First-principles data

## gaseous CoF4⁻, anion of: cobalt tetrafluoride
ωB97M-V//ωB97X-D3(BJ) results
spin multiplicity of the ground state: 5

## gaseous Mo(NEtMe)5
ωB97M-V//PBE0-D3(BJ) results
ground-state spin multiplicity: 2

## gaseous CCl2Br⁻, anion of: bromodichloromethyl radical
ωB97M-V//ωB97X-D3(BJ) results
spin multiplicity of the ground state: 1

## gaseous Mo(EtCp)(CO)2(NO)⁻, anion of: dicarbonyl(ethylcyclopentadienyl)(nitrosyl)molybdenum
ωB97M-V//ωB97X-D3(BJ) results
spin multiplicity of the ground state: 2

## gaseous MoO(OH)⁻, anion of: hydroxooxomolybdenum
ωB97M-V//ωB97X-D3(BJ) results
spin multiplicity of the ground state: 3

## gaseous Ga(OH)2
ωB97M-V//PBE0-D3(BJ) results
ground-state spin multiplicity: 2

## gaseous Mo(OH)2I2
ωB97M-V//ωB97X-D3(BJ) results
ground-state spin multiplicity: 3

## gaseous PdBr2, name: palladium dibromide
ωB97M-V//ωB97X-D3(BJ) results
spin multiplicity of the ground state: 1

## gaseous Mo(dmae), name: (2-dimethylaminoethoxo)molybdenum
ωB97M-V//ωB97X-D3(BJ) results
spin multiplicity of the ground state: 6

## gaseous W(CO)2(PH3)⁺, cation of: dicarbonyl(phosphine)tungsten
ωB97M-V//ωB97X-D3(BJ) results
remark: a ground state's spin is unsure
spin multiplicity of the ground state: 2

## gaseous RuO2Cl2, name: dichlorodioxoruthenium
ωB97M-V//ωB97X-D3(BJ) results
spin multiplicity of the ground state: 1

## gaseous NiF⁺, cation of: nickel monofluoride
ωB97M-V//ωB97X-D3(BJ) results
spin multiplicity of the ground state: 3

## gaseous InH(NMe2)⁺, cation of: (dimethylamido)hydridoindium
ωB97M-V//ωB97X-D3(BJ) results
spin multiplicity of the ground state: 1

## gaseous In(CF3)2⁺, cation of: bis(trifluoromethyl)indium
ωB97M-V//ωB97X-D3(BJ) results
spin multiplicity of the ground state: 1

## gaseous Zr(MeCp), name: (methylcyclopentadienyl)zirconium
ωB97M-V//ωB97X-D3(BJ) results
remark: a ground state's spin is unsure
spin multiplicity of the ground state: 4

## gaseous Fe(CO)4
ωB97M-V//ωB97X-D3(BJ) results
ground-state spin multiplicity: 3

## gaseous Mo(SiH3O)(OH)F2
ωB97M-V//ωB97X-D3(BJ) results
ground-state spin multiplicity: 3

## gaseous Mo(C4H6)⁻, anion of: (butadiene)molybdenum
ωB97M-V//ωB97X-D3(BJ) results
remark: a ground state's spin is unsure
spin multiplicity of the ground state: 6

## gaseous GeI2
ωB97M-V//PBE0-D3(BJ) results
ground-state spin multiplicity: 1

## gaseous NbOF2⁻, anion of: difluorooxoniobium
ωB97M-V//ωB97X-D3(BJ) results
spin multiplicity of the ground state: 1

## gaseous Ga(NMe3), name: (trimethylamine)gallium
ωB97M-V//ωB97X-D3(BJ) results
spin multiplicity of the ground state: 2

## gaseous Ta(NtBu)(NMe2), name: (tert-butylimido)(dimethylamido)tantalum
ωB97M-V//ωB97X-D3(BJ) results
spin multiplicity of the ground state: 1

## gaseous MoO2Br⁻, anion of: bromodioxomolybdenum
ωB97M-V//ωB97X-D3(BJ) results
remark: a ground state's spin is unsure
spin multiplicity of the ground state: 3

## gaseous SeOF3⁺, cation of: trifluorooxoselenium
ωB97M-V//ωB97X-D3(BJ) results
spin multiplicity of the ground state: 1